{"formula": "Y2FeAlO6", "sg": "P4/mmm, tetragonal", "case": "on the lattice of La2FeAlO6", "xc": "PBE", "remark": "doubtful", "maximum spin magnetic moment on a single atom [μ_B]": 2.139}
{"formula": "LaLiTi2O6", "sg": "P4/mmm, tetragonal", "xc": "PBE", "remark": "doubtful", "conduction-band effective mass [m0]": 0.64}
{"formula": "LaScSi2O7", "sg": "C2, monoclinic", "xc": "SCAN", "V/N [Å3/atom]": 12.7}
{"formula": "EuLaNiGa7", "sg": "P4mm, tetragonal", "xc": "PBE+U", "magnetization M [μB per atom]": 0.70}